RPBE on rescaled PBEsol geometries predicts that a foreign Ag atom on the (111) crystal face of nickel [Fm-3m] (substitutional Ag on a first-layer Ni site at the base of the {100}-microfaceted (A) step of unreconstructed (557), terrace width 12.0 Å, Ag spacing 7.3 Å along the step) has a magnetic moment on the Ag atom of 0.0 Bohr magnetons.